Simulation summary

| Crystal | Symmetry | System | Method | Result | observed |
|---|---|---|---|---|---|
| LaGaAs | No. 119 | (100)-plane biaxial strain: -1% | PBEsol | c-axis lattice parameter 16.07 Å; mass density 6.877 g/cm³; mean nearest-neighbour distance 2.705 Å; shortest center-to-vertex distance in the As coordination polyhedron 2.453 Å; longest As bond length in the first coordination shell 2.456 Å; lattice strain perpendicular to the (100) planes 1.429 % | - |
| Hg$_2$ZnTe$_3$ | No. 44 | under uniaxial strain of -0.75% in the [100] direction | Stillinger-Weber (force field) | strain energy per atom 0.286 meV atom⁻¹; stress along the uniaxial loading direction (positive for tension) -0.381 GPa | - |
| B2 nickel monoaluminide | No. 221 | - | LDA | a-axis length 2.837 Å; mass density 6.229 g/cm³; mean nearest-neighbour distance 2.457 Å | a = 2.89 Å (CsCl type, phase in Cr-NiAl eutectic), density = 5.86 g/cm³ |
| WMoS$_4$ | - | two-dimensional crystal, strained +4% along both in-plane axes | HSE06 | calculated direct band gap 1.884 eV | - |